DFT results

Task: estimate the ωB97X-D3(BJ) result for gaseous benzotriazole⁻ (doublet, anion of: benzotriazole) (remark: more diffuse functions might bind the anion more; the ion is at best metastable).
Answer: minimum Hirshfeld charge on a single CH group -0.15 e, most positive Hirshfeld charge on a single CH group -0.10 e, lowest Hirshfeld charge q(C) among C atoms with no bonded H neighbors -0.04 e, Hirshfeld charge of the most positive C site with no H attached -0.02 e, Hirshfeld charge of the NH group 0.04 e and lowest Hirshfeld charge q(N) among N atoms with no bonded H neighbors -0.24 e